Within rev-vdW-DF2, substitutional Cu on the Mo site in freestanding 2H-MoS2 monolayer is found to have an equilibrium charge state at midgap of 0.00 e.
Within rev-vdW-DF2, substitutional Ta on the W site in freestanding 2H-WS2 monolayer is found to have an equilibrium charge state at midgap of -1 e.
substitutional H on the Se site in freestanding 2H-WSe2 monolayer was studied in rev-vdW-DF2, where its equilibrium charge state at midgap equals 0.00 e.